| crystal | symmetry | case | method | remark | fault energy per unit area [mJ/m²] |
|---|---|---|---|---|---|
| InP | F-43m | intrinsic stacking fault on (111), under 2% tensile biaxial strain in the plane | PBEsol on r2SCAN geometries | not checked against measurements | 26.9 |
| SiC | P63mc | single Shockley stacking fault (3,1) on (0001), 4H polytype, Zhdanov numbers counted towards the Si face, under 2% compressive biaxial strain in the plane | LDA on r2SCAN geometries | not checked against measurements | 19.1 |
| ZnTe | #216 | (111) ISF, hole concentration 10×10²⁰ cm⁻³ | LDA on r2SCAN geometries | not checked against measurements | 24.6 |
| GaAs | F-43m | coherent twin boundary on (111), a rotation twin, with 10×10²⁰ free electrons per cm³ | r²SCAN | not checked against measurements | 17.8 |